DFT results

Within HSE06 hybrid DFT, a Ge vacancy near the interface of SiO2 on Si0.75Ge0.25(001) strained to Si (0.5 Å into the Si0.75Ge0.25 from interface 1, at a site bonded to 1 Ge + 3 Si) (remark: one site in one model) is found to have a spin-only total magnetic moment of the supercell, charge state 0 of 0.00 μ_B and a shortest Si-Ge distance across the vacancy in charge state 0 of 2.66 Å.
Within HSE06 hybrid DFT, Ag substituting for Pt in free-standing monolayer 1T-PtS2 (remark: such sites, shapes and spins missed their lab check) is found to have a spin magnetic moment per supercell, charge state +1 of 0.0 μ_B, a minimum Ag–S distance for defect charge +1 of 2.42 Å, a Bader (QTAIM) charge of the Ag atom, q = +1 of 0.60 e, a spin magnetic moment per supercell, charge state 0 of 1 μ_B, a minimum Ag–S distance for defect charge 0 of 2.40 Å and a Bader (QTAIM) charge of the Ag atom, q = 0 of 0.61 e.
O-deficient site (V_O) with added N close to the a-Al2O3/a-InGa3Zn2O8 interface (2.6 angstroms inside the InGa3Zn2O8 (amorphous) from interface 1) was studied in HSE06 hybrid DFT (remark: one site in one model), where its spin-only total magnetic moment of the supercell, charge state -1 equals 0.00 μ_B, its nearest-neighbor distance of the N atom, to Ga, charge state -1 equals 1.872 Å and its IAO charge of the N atom, charge state -1 equals -1.23 e.
Within HSE06 hybrid DFT, GeO2/Ge(001) interface with a nearby oxygen vacancy (0.8 Å into Ge from interface 2, 2-fold Ge-coordinated site) (remark: one site in one model) is found to have a spin-only total magnetic moment of the supercell, charge state -2 of 0.00 μ_B and a shortest Ge···Ge separation across the vacancy, charge state -2 of 2.83 Å.
Within HSE06 hybrid DFT, W_Mo–H_ad defect pair in a free-standing trigonal-prismatic (2H) MoSe2 monolayer (remark: the same atoms are lower as another defect; such sites, shapes and spins missed their lab check) is found to have a spin magnetic moment per supercell, charge state -1 of 0.0 μ_B, a minimum W–Se distance for defect charge -1 of 2.52 Å, a Bader (QTAIM) charge of the W atom, q = -1 of 1.20 e, a minimum H–Se distance for defect charge -1 of 1.58 Å, a Δz of H above the outermost atomic plane (q = -1) of 1.17 Å and a Bader (QTAIM) charge of the H atom, q = -1 of -0.16 e.
interstitial H atom in the vicinity of the a-Al2O3/a-SiO2 interface (host a-SiO2, depth from interface 2: 3.5 Å, bonded neighbors: 1 O at q = +1, 2 Al at q = -1) was studied in HSE06 hybrid DFT (remark: one site in one model; its depth differs with its charge), where its spin-only total magnetic moment of the supercell, charge state -1 equals 0.00 μ_B, its nearest-neighbor distance of the H atom, to Al, charge state -1 equals 1.675 Å and its IAO charge of the H atom, charge state -1 equals -0.30 e.
Within HSE06 hybrid DFT, C on Si's site near the interface of nitrided SiO2 on 4H-SiC(11-20) (2.3 Å into the 4H-SiC from interface 2, at a site bonded to 3 C + 1 N) (remark: one site in one model) is found to have a spin-only total magnetic moment of the supercell, charge state +1 of 1 μ_B, a nearest-neighbor distance of the C atom, to N, charge state +1 of 1.371 Å, an IAO charge of the C atom, charge state +1 of 0.29 e and a Hirshfeld spin population of the most spin-polarized atom, C, charge state +1 of 0.55 μ_B.
Within HSE06 hybrid DFT, O-deficient site (V_O) with added Cl close to the a-SiO2/a-InGaZnO4 interface (1.2 angstroms inside the InGaZnO4 (amorphous) from interface 2) (remark: one site in one model) is found to have a spin-only total magnetic moment of the supercell, charge state -1 of 0.00 μ_B, a nearest-neighbor distance of the Cl atom, to In, charge state -1 of 2.606 Å and an IAO charge of the Cl atom, charge state -1 of -0.28 e.
chlorine adatom on a free-standing trigonal-prismatic (2H) WSe2 monolayer was studied in HSE06 hybrid DFT (remark: such sites, shapes and spins missed their lab check), where its spin magnetic moment per supercell, charge state +1 equals 0.0 μ_B, its minimum Cl–Se distance for defect charge +1 equals 2.17 Å, its Δz of Cl above the outermost atomic plane (q = +1) equals 1.98 Å, its Bader (QTAIM) charge of the Cl atom, q = +1 equals -0.28 e, its spin magnetic moment per supercell, charge state 0 equals 1 μ_B and its minimum Cl–Se distance for defect charge 0 equals 2.58 Å.
C_S point defect in suspended monolayer 2H-MoS2 was studied in HSE06 hybrid DFT (remark: such sites, shapes and spins missed their lab check), where its spin magnetic moment per supercell, charge state +1 equals 1 μ_B, its minimum C–Mo distance for defect charge +1 equals 1.97 Å, its Bader (QTAIM) charge of the C atom, q = +1 equals -0.86 e, its spin magnetic moment per supercell, charge state 0 equals 0.0 μ_B, its minimum C–Mo distance for defect charge 0 equals 2.00 Å and its Bader (QTAIM) charge of the C atom, q = 0 equals -0.86 e.
the Mo adatom at the Se surface of suspended single-layer Janus 2H-MoSSe was studied in HSE06 hybrid DFT (remark: the same atoms are lower as another defect; such sites, shapes and spins missed their lab check), where its spin magnetic moment per supercell, charge state +1 equals 5 μ_B, its spin magnetic moment per supercell, charge state 0 equals 6 μ_B and its spin magnetic moment per supercell, charge state -1 equals 3 μ_B.
Au on Pt's site beside a vacancy of Se in free-standing monolayer 1T-PtSe2 was studied in HSE06 hybrid DFT (remark: such sites, shapes and spins missed their lab check), where its spin magnetic moment per supercell, charge state +2 equals 1 μ_B, its minimum Au–Se distance for defect charge +2 equals 2.49 Å, its Bader (QTAIM) charge of the Au atom, q = +2 equals 0.12 e, its minimum Au–Se distance for defect charge +1 equals 2.49 Å, its Bader (QTAIM) charge of the Au atom, q = +1 equals 0.12 e and its spin magnetic moment per supercell, charge state 0 equals 1 μ_B.
Within HSE06 hybrid DFT, a regular Si-Si bond with added F near the interface of Si4O5N2 on Si(001) (1.0 Å on the silicon side of interface no. 1) (remark: one site in one model; the defect moves or rebonds away from this site) is found to have a spin-only total magnetic moment of the supercell, charge state 0 of 1 μ_B, a nearest-neighbor distance of the F atom, to Si, charge state 0 of 1.616 Å, an IAO charge of the F atom, charge state 0 of -0.54 e and a Hirshfeld spin population of the most spin-polarized atom, Si, charge state 0 of 0.47 μ_B.
Within HSE06 hybrid DFT, O-deficient site (V_O) with added F close to the a-HfO2/a-Al2O3 interface (0.1 angstroms inside the Al2O3 (amorphous) from interface 1) (remark: one site in one model) is found to have a spin-only total magnetic moment of the supercell, charge state +1 of 0.00 μ_B, a nearest-neighbor distance of the F atom, to Al, charge state +1 of 1.909 Å and an IAO charge of the F atom, charge state +1 of -0.49 e.
Within HSE06 hybrid DFT, a Si dangling bond (backed by two Si and one O) with added F near the interface of HfO2/SiO2 on Si(001) (interface 4 (lower Si(001) face in contact with SiO2), 0.5 Å into the Si) (remark: one site in one model) is found to have a spin-only total magnetic moment of the supercell, charge state 0 of 0.00 μ_B, a nearest-neighbor distance of the F atom, to Si, charge state 0 of 1.597 Å and an IAO charge of the F atom, charge state 0 of -0.54 e.
H_i near the Al2O3/4H-SiC(0001) interface (4.9 Å into the amorphous Al2O3 from interface 1, the Si face, (0001), of 4H-SiC against Al2O3, bonded to 1 O at charge +1, bonded to 2 Al at charge -1) was studied in HSE06 hybrid DFT (remark: one site in one model; its depth differs with its charge), where its spin-only total magnetic moment of the supercell, charge state -1 equals 0.00 μ_B, its nearest-neighbor distance of the H atom, to Al, charge state -1 equals 1.524 Å and its IAO charge of the H atom, charge state -1 equals -0.22 e.